Formula; Space group; Method; Plasma energy [eV]; RMS Fermi velocity [×10⁵ m/s]; Product of electrical resistivity ρ and carrier mean free path λ [×10⁻¹⁶ Ω m²]; ω_p,min [eV]; ω_p,max [eV]; Product of bulk resistivity and mean free path (ρ_0λ) along the optimal axis [×10⁻¹⁶ Ω m²]
NiTaB; P2_1/m, no. 11; r2SCAN; 1.98; 2.38; 32.2; 1.46; 2.63; 20.2
Al4Ta; I4/m, no. 87; r2SCAN; 4.25; 4.55; 13.2; 3.34; 4.63; 11.2
Bi2Sc3Te; C2/m, no. 12; r2SCAN+rVV10; 3.42; 5.54; 23.8; 3.20; 3.56; 22.4
Al4Pt3RuLa2; P-4m2, no. 115; r2SCAN; 3.64; 4.03; 16.4; 2.96; 3.93; 13.8
Tl5La3; Cmcm, no. 63; r2SCAN; 2.27; 3.22; 33.0; 2.20; 2.36; 30.7
Ru3Ta2; I4/mmm, no. 139; r2SCAN; 2.88; 3.03; 20.8; 2.07; 3.20; 16.9
PdCa4N; C2/c, no. 15; r2SCAN; 2.41; 3.74; 33.9; 1.58; 3.19; 21.5
Bi2FeHf4; I4/mcm, no. 140; r2SCAN; 1.91; 2.32; 35.1; 1.58; 2.42; 21.1
YAu2; Cmcm; r2SCAN; 4.57; 5.74; 15.6; 3.65; 5.27; 12.6
IrRh4Ni5; C2/m, no. 12; r2SCAN; 4.66; 3.21; 8.15; 4.01; 5.25; 6.84
In4PtY5; P4/mmm, no. 123; r2SCAN; 3.83; 5.15; 18.8; 3.04; 4.17; 16.3
LaYPd2Ga2; P-3m1; r2SCAN; 4.18; 4.22; 12.8; 3.95; 4.29; 12.4
Bi3ZrLa; Pbcm, no. 57; r2SCAN+rVV10; 3.52; 6.07; 27.7; 1.07; 4.57; 18.0
Hf2CuBi; P21/m; r2SCAN; 3.35; 3.88; 17.6; 1.81; 4.51; 9.70
La3Au5; Fdd2; r2SCAN; 2.35; 2.95; 28.6; 2.09; 2.49; 24.9
ordered NiPtSn0.5Si0.5; P4mm, no. 99; r2SCAN; 3.50; 5.31; 24.6; 3.12; 3.68; 23.1